Simulation summary

DFT (r2SCAN) predicts that Fe-doped Cu Σ5 (310)[001] symmetric tilt grain boundary (fcc) (most stable site, solute coverage of 1 atom per 0.81 nm²) has a nearest Cu neighbor distance of the Fe solute of 2.59 angstrom, a Bader charge of the iron solute of 0.56 e, a μ_Hirshfeld(Fe solute) of 3.15 μB and an iron solute atomic volume from Voronoi analysis of 14.3 Å3.